crystal; case; theory; remark; result
InAs (F-43m) with Hf on 3.12% of the In sites (5.6×10²⁰ cm⁻³); periodic array of neutral dopants, at the undoped r2SCAN+rVV10 lattice; DFT-r2SCAN; "the same calculation in HSE06 missed its lab check; dopant states pin the Fermi level, so the carrier count is an estimate"; [m_opt(SOC) − m_opt(no SOC)]/m_opt(no SOC) for the rigid-band pristine host with the same number of electrons -1 %
wz-CdS (P6_3mc) with 2.78% Cl substitution on the S sublattice, 5.5×10²⁰ cm⁻³; periodic neutral dopants, pristine r2SCAN+rVV10 cell; DFT-r2SCAN; the same calculation in HSE06 missed its lab check; [m_opt(SOC) − m_opt(no SOC)]/m_opt(no SOC) for the rigid-band pristine host with the same number of electrons 0.0 %
fluorine-doped Ga₂O₃ in the α (R-3c) phase (F on 4.17% of O sites, 2.6×10²¹ F atoms per cm³); neutral dopants in a periodic supercell, undoped r2SCAN lattice parameters; DFT-r2SCAN; the same calculation in HSE06 missed its lab check; [m_opt(SOC) − m_opt(no SOC)]/m_opt(no SOC) for the rigid-band pristine host with the same number of electrons 0.0 %
BAs (F-43m) at 3.12% S occupancy of the As site (1.1×10²¹ S atoms per cm³); neutral dopants in a periodic supercell, undoped r2SCAN lattice parameters; DFT-r2SCAN; the same calculation in HSE06 missed its lab check; [m_opt(SOC) − m_opt(no SOC)]/m_opt(no SOC) for the rigid-band pristine host with the same number of electrons 0.0 %
AlAs (F-43m) with C on 1.56% of the As sites (3.4×10²⁰ cm⁻³); periodic array of neutral dopants, at the undoped r2SCAN lattice; DFT-r2SCAN; the same calculation in HSE06 missed its lab check; SOC-induced change in optical effective mass (undoped host, rigid bands, same hole concentration) 24 %
cubic BN (F-43m) containing 2.7×10²¹ cm⁻³ substitutional Sn on B sites (3.12% site fraction); neutral dopants in a periodic supercell, undoped r2SCAN lattice parameters; DFT-r2SCAN; the same calculation in HSE06 missed its lab check; [m_opt(SOC) − m_opt(no SOC)]/m_opt(no SOC) for the rigid-band pristine host with the same number of electrons 0.0 %
cubic BN (F-43m) containing 2.7×10²¹ cm⁻³ substitutional Si on B sites (3.12% site fraction); neutral dopants in a periodic supercell, undoped r2SCAN lattice parameters; DFT-r2SCAN; the same calculation in HSE06 missed its lab check; [m_opt(SOC) − m_opt(no SOC)]/m_opt(no SOC) for the rigid-band pristine host with the same number of electrons 0.0 %
AlAs (F-43m) at 6.25% Ge occupancy of the As site (1.4×10²¹ Ge atoms per cm³); neutral dopants in a periodic supercell, undoped r2SCAN lattice parameters; DFT-r2SCAN; the same calculation in HSE06 missed its lab check; SOC-induced change in optical effective mass (undoped host, rigid bands, same hole concentration) 22 %
MoSe₂ (2H polytype, P63/mmc) containing 5.0×10²⁰ Cl atoms per cm³ on 1.56% of its Se lattice sites; bulk layered host, neutral dopants in periodic supercell geometry, lattice parameters held at undoped r2SCAN+rVV10 values, site sym. 3m; r²SCAN on r²SCAN+rVV10 geometries; "the same calculation in HSE06 missed its lab check; another form is close in energy, and other methods may prefer it"; [m_opt(SOC) − m_opt(no SOC)]/m_opt(no SOC) for the rigid-band pristine host with the same number of electrons -1 %
F-43m ZnTe containing 2.8×10²⁰ cm⁻³ of As_Te defects (1.56% of Te sites); periodic neutral dopants, pristine r2SCAN+rVV10 cell; DFT-r2SCAN; the same calculation in HSE06 missed its lab check; SOC-induced change in optical effective mass (undoped host, rigid bands, same hole concentration) 6 %
wurtzite CdSe (P63mc) with Cl on 6.25% of the Se sites (1.1×10²¹ cm⁻³); periodic array of neutral dopants, at the undoped r2SCAN+rVV10 lattice; DFT-r2SCAN; the same calculation in HSE06 missed its lab check; [m_opt(SOC) − m_opt(no SOC)]/m_opt(no SOC) for the rigid-band pristine host with the same number of electrons 0.0 %